La,Al-codoped t-HfO2 (P42/nmc) with 3.12% La and 3.12% Al on the cation sublattice and 1.56% of O sites vacant for charge compensation, relaxed lattice parameters and positions (zero stress), one Hf30LaAlO63 SQS, no configurational averaging; r2SCAN+rVV10 (remark: the tetragonal cell is distorted, and is tetragonal only on average); density 10.259 g/cc; effective phonon frequency of the polar modes 262 1/cm
solid Sc(C5H7O3)3 (C5H7O3 has SMILES COC(=O)C=C(C)[O-]), molecular crystal, P-1 symmetry, primitive-cell Z = 2, hypothetical structure with the Al analogue as template; rev-vdW-DF2; density 1.390 g/cc
polar orthorhombic (Pca21) ZrO2 with Nb on 3.12% of the cation sites and N on 1.56% of the anion sites, stress-free, one quasi-random Zr31NbO63N cell; r2SCAN+rVV10; density 6.045 g/cc; effective phonon frequency of the polar modes 306 1/cm
monoclinic (P21/c) ZrO2 with Gd on 3.12% of the cation sites and Ta on 3.12% of the cation sites, stress-free, one quasi-random Zr30GdTaO64 cell; r2SCAN+rVV10; density 6.060 g/cc; effective phonon frequency of the polar modes 345 1/cm